(110)-oriented aluminum with 1.1 × 10¹⁴ fluorine atoms/cm² added to its bare surface, recoil ejection of F from the surface, outermost F coordinated to 1 Al of the surface, one run after a 6.581 eV kick straight out along the normal, lateral cell area 0.90 nm², 0 K by r2SCAN molecular dynamics (remark: the fragment may still share charge with the slab where its flight was stopped) → local magnetic moment in the atomic spheres of the F at 6.87 fs 0.00 Bohr magnetons, local magnetic moment in the atomic spheres of the F at 14.92 fs 0.00 Bohr magnetons, local magnetic moment in the atomic spheres of the F at 22.86 fs 0.00 Bohr magnetons, local magnetic moment in the atomic spheres of the F at 34.17 fs 0.00 Bohr magnetons, local magnetic moment in the atomic spheres of the F at 47.46 fs 0.29 Bohr magnetons, local magnetic moment in the atomic spheres of the F at 59.46 fs 0.40 Bohr magnetons
GaN(0001) at an F coverage of 3/4 relative to the outermost Ga atoms, recoil ejection of F from the surface, F sitting 0.50 Å below the top atom, 2-fold coordinated to substrate Ga, one run after a 6.17 eV kick straight out along the normal, lateral cell area 1.05 nm², 0 K by r2SCAN molecular dynamics → local magnetic moment in the atomic spheres of the F at 6.99 fs 0.00 Bohr magnetons, local magnetic moment in the atomic spheres of the F at 14.96 fs 0.00 Bohr magnetons, local magnetic moment in the atomic spheres of the F at 22.93 fs 0.00 Bohr magnetons, local magnetic moment in the atomic spheres of the F at 34.74 fs 0.00 Bohr magnetons, local magnetic moment in the atomic spheres of the F at 49.34 fs 0.43 Bohr magnetons